Simulation summary

Crystal  Symmetry  System  Theory  Remark  Result
rock-salt SrS  No. 225  (001) surface plane, 12.1 Å film  GGA-PBE  -  IP 4.57 eV
Co₃NiGeSi₃  No. 146  Cu_{Ge}, 1 in 4  vdW-DF-cx  -  average DOS within approximately ±0.4 eV of the Fermi level 0.336 states/eV per atom
Te₂Se  No. 5  (100) surface plane, 10.8 Å film  PBE+D3  -  IP 4.77 eV
Nb₂AsP  No. 44  (010) surface plane, 3.4 Å film  GGA-PBE  doubtful: it includes the strain energy of another functional's geometry  surface energy per unit area 1.81 J m-2
rock-salt LiCl  Fm-3m  Zn substituting for Li, 1 in 27  r2SCAN+D3(BJ)-ATM  -  cell spin magnetic moment 1 Bohr magnetons; maximum site-projected spin moment 0.402 Bohr magnetons
GaAl₃N₄  No. 8  (010) surface plane, 6.3 Å film  DFT-LDA  -  IP 6.12 eV
Mo₄Se₃Te₅  No. 8  neutral V_{Se} (site 2 of 3), 24-atom cell  HSE06@PBE  -  calculated largest spacing between adjacent energy levels near the Fermi level 0.532 eV; calculated HOMO-LUMO energy gap ΔEHL 0.532 eV
ScAl3O6  R3  -  LAK  -  calculated largest spacing between adjacent energy levels near the Fermi level 5.997 eV; calculated HOMO-LUMO energy gap ΔEHL 5.997 eV